Computed values

Task: estimate the r2SCAN result for Hf<sub>2</sub>SnPbO<sub>8</sub> (hafnium tin lead oxide) [#5].
Answer: CBM effective mass 0.47 mₑ

Task: estimate the PBEsol result for Li2SnGeSe2S2 [Fmm2].
Answer: CBM effective mass 0.27 mₑ

Q: What does r2SCAN give for SiSe2O6 [P21/c] (remark: doubtful)?
A: The CBM effective mass is 1.60 mₑ.

Task: estimate the r²SCAN+rVV10 result for Ba1 Bi1 Ca1 O6 Ta1 [#8].
Answer: CBM effective mass 0.75 mₑ

Task: estimate the PBEsol result for Mg<sub>2</sub>CdZn<sub>3</sub>S<sub>6</sub> (magnesium cadmium zinc sulfide) [#156].
Answer: CBM effective mass 0.24 mₑ

Task: estimate the LDA result for Cd1 Mg2 Se2 Te4 Zn3 [#5].
Answer: CBM effective mass 0.09 mₑ

Task: estimate the BLYP result for Cu2SiSe3 [Cmc21].
Answer: CBM effective mass 0.10 mₑ

Task: estimate the PBEsol result for RhSc<sub>2</sub>AlS<sub>6</sub> (rhodium scandium aluminum sulfide) [#148].
Answer: CBM effective mass 1.12 mₑ